Crystal; Symmetry; Case; Theory; Result; experiment
V2Ca3O8; C2/m, #12; -; r2SCAN+rVV10; volume 12.7 Å³/atom; -
Mn7P6O24; P-1, #2; -; r2SCAN+U; "shear modulus 33 GPa; Young's modulus 86 GPa"; -
rhombohedral NbNaO3; R3c, #161; -; r2SCANh; calculated band gap 4.19 eV; NbNaO3 (Pbcm): band gap = 3.48 eV
TiZr3Ra4O12; P4/mmm, #123; -; G0W0 from r2SCAN, with spin-orbit coupling where it matters, averaged at 300 K, over all directions; mean hole mass by G0W0 2.48 mₑ; -
Cu3TaTe2Se2; Cmm2; -; Boltzmann equation in r2SCAN+rVV10; "share of the lattice thermal conductivity that is tunnelling between modes at 300 K by the Boltzmann equation in r2SCAN 1.10 %; ratio of the best direction's lattice thermal conductivity to the worst's at 300 K by the Boltzmann equation in r2SCAN 1.08; lattice thermal conductivity in its worst direction at 300 K by the Boltzmann equation in r2SCAN 4.66 W/(m K); mean width of the phonons, as a share of their frequency, at 300 K by the Boltzmann equation in r2SCAN 1.47 %; mean lattice thermal conductivity at 300 K by the Boltzmann equation in r2SCAN 4.82 W/(m K)"; -
V2AlBa2F11; P32, #145; -; Slack's formula on r2SCAN+U's elastic constants; lattice thermal conductivity at 300 K by Slack's formula 0.6 W/(m K); -
YCu2P2; P-3m1; (0001) surface; r²SCAN; work function 5.28 eV; -
orthoenstatite-type MgGeO3; -; -; HSE06, on the structure from r2SCAN, of the electrons alone, at long wavelengths; "birefringence in HSE06 0.016; refractive index in HSE06 1.730"; MgGeO3 (phase not stated): refractive index = 1.755 (at 589 nm, middle principal value)